| crystal | space group | theory | remark | energy of mixing from W2Mo2S2Te5Se and W2V2S2Te5Se in the Cm structure [meV/atom] |
|---|---|---|---|---|
| W2VMoS2Te5Se | P1, No. 1 | HSE06+D3(BJ) | doubtful: it includes the strain energy of another functional's geometry | 7.348 |